Calculated properties

Within vdW-DF2, the point defect Sn_Sb (site 2 of 2) in AuSb₄Te₇ in P-3m1, trigonal (1-in-12 replacement) (remark: doubtful: the cells may differ in a second way, such as a distortion that only some of them made, so their differences needn't come from the stated change) is found to have an electronic DOS in a window of about ±0.4 eV centered on the Fermi energy of 0.563 states/eV per atom.

Within optB86b-vdW, the point defect V_S⁰ (site 6 of 7) in Mo₂Nb₂S₇Se in Pm, monoclinic (supercell size: 24 atoms) is found to have an electronic DOS in a window of about ±0.4 eV centered on the Fermi energy of 0.499 states/eV per atom.

The point defect Nb_Cu in η-Cu₂OTi₄ (1-in-8 replacement) was studied in hybrid DFT (HSE06), where its electronic DOS in a window of about ±0.4 eV centered on the Fermi energy equals 0.359 states/eV per atom, its degree of spin polarisation around E_F equals -2.27 %, its cell spin magnetic moment equals 7.334 Bohr magnetons and its max. atomic spin moment m_s equals 0.566 Bohr magnetons.

CoNi₃Sn₂Y₄ in Cm, monoclinic was studied in DFT (PBEsol), where its electronic DOS in a window of about ±0.4 eV centered on the Fermi energy equals 0.743 states/eV per atom and its mixing enthalpy with respect to Cmmm Y₂Ni₂Sn and Cmmm Y₂Co₂Sn equals 5.107 meV/atom.

Within DFT (LDA), S substituting for N (4-fold site) in U2N3 in P-3m1 (1 in 18) is found to have an electronic DOS in a window of about ±0.4 eV centered on the Fermi energy of 1.492 states/eV per atom, a degree of spin polarisation around E_F of 39.50 %, a cell spin magnetic moment of 15.83 Bohr magnetons and a max. atomic spin moment m_s of 1.161 Bohr magnetons.

Within r²SCAN-L, Al₂BaTe₄ in P4/nbm, tetragonal is found to have a calculated largest spacing between adjacent energy levels near the Fermi level of 1.866 eV and a calculated electronic gap between occupied and empty levels of 1.866 eV.

GeTa in P2₁3, cubic was studied in DFT (LDA), where its electronic DOS in a window of about ±0.4 eV centered on the Fermi energy equals 0.396 states/eV per atom.

The point defect Cd_Pd in CoPdV₂ in P4/mmm, tetragonal (1-in-8 replacement) was studied in SG4 (remark: doubtful: it includes the strain energy of another functional's geometry), where its ΔE_sub equals 1.26 eV.

A neutral Sn vacancy in Au3InGaSn in P21/m (24-atom cell) was studied in DFT (r2SCAN), where its electronic DOS in a window of about ±0.4 eV centered on the Fermi energy equals 0.326 states/eV per atom.

Within HSE06+D3, AsPS₃Sb₄Te in Cm, monoclinic is found to have a mixing enthalpy with respect to Cm Sb₄As₂TeS₃ and Cm Sb₄P₂TeS₃ of 5.533 meV/atom.

CoLi₉Mg₂O₃ in P-3m1, trigonal was studied in DFT (PBEsol), where its max. atomic spin moment m_s equals 1.442 Bohr magnetons.

Within DFT (PBEsol), the point defect In_Al (next to 4 As) in Al₃As₃GaP in Amm2, orthorhombic (1-in-18 replacement) (remark: doubtful: it relaxed to a cell whose proportions differ from the given one's by over 8%) is found to have a ΔE_sub of 0.69 eV.

The point defect In_Ca (site 3 of 3) in Ca₃Gd₄O₉ in R3, rhombohedral (1-in-6 replacement) was studied in hybrid DFT (HSE06), where its calculated largest spacing between adjacent energy levels near the Fermi level equals 2.006 eV, its calculated electronic gap between occupied and empty levels equals 0.774 eV and its max. atomic spin moment m_s equals 6.924 Bohr magnetons.

The point defect Ga_Nb in rhombohedral potassium niobate (1-in-9 replacement) was studied in DFT (PBEsol), where its ΔE_sub equals 7.13 eV.

The point defect Hg_Al in AlRh₃ in I4/mmm, tetragonal (1-in-8 replacement) was studied in DFT (r2SCAN), where its lattice parameter a equals 3.845 angstrom, its lattice parameter c equals 7.496 angstrom, its ⟨d⟩ from the doped site to its 12 NNs equals 2.762 angstrom and its relative variation of the volume per atom equals 1.387 %.

The point defect La_Ba in AlBaInPd₂ in Cmme, orthorhombic (1-in-6 replacement) was studied in PET-OMat-S (machine-learned potential), where its ΔE_sub equals -0.58 eV.

Ca3SeC3 in P-6m2 was studied in hybrid DFT (HSE06), where its lattice parameter a equals 4.079 angstrom, its lattice parameter c equals 9.241 angstrom, its density equals 2.933 g/cc, its average nearest-neighbor distance ⟨d_NN⟩ equals 2.124 angstrom and its shortest interatomic distance equals 1.324 angstrom.

Within HISS, the point defect Fe_Cr (site 2 of 2) in Cr₄MgS₈ in R-3m, rhombohedral (1-in-8 replacement) is found to have an electronic DOS in a window of about ±0.4 eV centered on the Fermi energy of 0.077 states/eV per atom, a degree of spin polarisation around E_F of 83.70 %, a cell spin magnetic moment of 20 Bohr magnetons and a max. atomic spin moment m_s of 2.997 Bohr magnetons.

A nanosheet of BrCoSe in C2/m, monoclinic (1 ML) was studied in r²SCAN+rVV10, where its formation energy per atom equals -0.48 eV per atom.

C₂N₅Ti₇ in R-3m, rhombohedral was studied in GFN1-xTB (tight binding), where its bulk modulus K equals 242 GPa.

Within rVV10, a sheet of SnZnSeTe in P63mc (2 layers) is found to have a cleavage energy E_cl of 0.41 J m-2.

Within DFT (r2SCAN), AgAuPd₂Pt₇ in Cm, monoclinic is found to have a formation energy per atom of 0.01 eV per atom.

Within DFT (PBEsol), CuO₈P₂Zn₂ in P-1, triclinic (remark: without LO-TO splitting) is found to have a highest Γ-point phonon frequency of 1068 cm⁻¹.

Within hybrid DFT (HSE06), a film with its surfaces parallel to the (110) planes of MnRhZr₂ (with a thickness of about 11 Å) is found to have an electronic DOS in a window of about ±0.2 eV centered on the Fermi energy of 0.504 states/eV per atom, a degree of spin polarisation around E_F of -16.33 % and a max. atomic spin moment m_s of 3.795 Bohr magnetons.

Within SevenNet-0 (machine-learned potential), In₄Ir₂Y₃ in P-6, hexagonal is found to have a bulk modulus K of 81 GPa.

The (11-20) surface of Hf2ZrVN4 in R3m (7.9 Å film) was studied in PET-MAD-S 1.6 (machine-learned potential), where its surface energy per unit area equals 2.68 J m-2.

Within optB88-vdW, the (010) surface of LaY5Bi6 in C2/m (13.4 Å film) (remark: doubtful: it includes the strain energy of another functional's geometry) is found to have a surface energy per unit area of 1.08 J m-2.

Within HISS, a nanosheet of orthorhombic silicon diphosphide in Pnma, orthorhombic (3 layers thick) (remark: doubtful) is found to have a CBM effective mass of 0.45 m0.

The (11-20) surface of ZnHfN2 in P3m1 (6.5 Å film) was studied in HSE12, where its VBM depth below vacuum equals 5.13 eV.

A nanosheet of SnS₂ (tin disulfide) was studied in rSCAN, where its VBM depth below vacuum equals 7.18 eV.

PdPt3Se8 in R-3 was studied in DFT (r2SCAN), where its electronic DOS in a window of about ±0.4 eV centered on the Fermi energy equals 0.608 states/eV per atom, its Hill-averaged shear modulus G_H equals 29.68 GPa, its Young's modulus E in the Hill approximation equals 81.79 GPa, its largest normal-mode wavenumber at the simulation cell's Brillouin-zone center equals 201.9 cm⁻¹, its mixing enthalpy with respect to Pbca PdSe₂ and Pbca PtSe₂ equals 7.124 meV/atom and its Poisson's ratio (Hill) equals 0.378.

AlCoHfIr(110) surface in F-43m, cubic (8.7 Å thin film) was studied in DFT (r2SCAN) (remark: doubtful), where its workfunction equals 4.23 eV.